HSEsol gives purple gold (AuAl₂) a DOS within ~0.2 eV of EF of 0.260 states/eV per atom and an average Fermi velocity of 12.79 10⁵ m/s.